Simulation summary

| compound | case | theory | remark | result |
|---|---|---|---|---|
| non-crystalline SiO2 bearing 4.1 surface OH groups per nm² | reaction O-H* + MgCp2 → O-Mg(C5H5)* + CpH (first ligand exchange), 1.45 nm² cell | HSE06-D3(BJ)//r2SCAN+rVV10 | one patch of a glass that a learned potential made; the reference surface relaxed to a lower form | calculated thin-slab band gap including surface states before the reaction 7.28 eV; vacuum-referenced highest occupied level of the unreacted slab -8.86 eV; slab LUMO energy relative to vacuum before the reaction step -1.57 eV; calculated thin-slab band gap including surface states at the transition state 4.60 eV; calculated energy gap of the reacted thin slab including surface states once any gaseous product has left 4.87 eV; energy of the slab's highest occupied state with respect to vacuum after reaction and desorption of any gaseous byproduct -6.36 eV |
| Ge(100)-(2×1), with one Br on each dimer atom | etch step (*Ge)GeBr3 + HCl(g) → *GeH + GeBr3Cl(g) (HCl breaking the last Ge-Ge back bond; once the site has reacted with 2 Br2), 1.28 nm² cell | HSE06-D3(BJ)//r2SCAN+rVV10 | includes the strain of a crowded layer; its k-points omit Γ, so the gap may be too wide; may include the relief of strain in an etched pit; other bonds change too | calculated thin-slab E_gap incl. surface states after reaction and desorption of any volatile product 1.77 eV; slab HOMO energy vs. vacuum after reaction, with any gas-phase product removed -6.36 eV; E_LUMO of the reacted slab (E_vac = 0, any gas product removed) -4.59 eV |